First-principles data

[r2SCAN+rVV10] pristine Ru(0001), reaction HfCp(NMe2)3 → C11H22HfN3* + H* (by C-H scission; HfCp(NMe2)3 = (cyclopentadienyl)tris(dimethylamido)hafnium) at a full inhibitor layer of butyl(dimethylamino)dimethylsilane (bound by SiMe2(nBu)(NMe2) → SiC8H20N* + ½ H2; 1.9 per nm²), 1.57 nm² cell (remark: the inhibitors move aside, over an unknown barrier): Bader partial charge on the reacting Ru atom in the transition-state structure = -0.06 e, Bader partial charge on the reacting C atom in the transition-state structure = 0.40 e, Bader partial charge on the reacting H atom in the transition-state structure = -0.17 e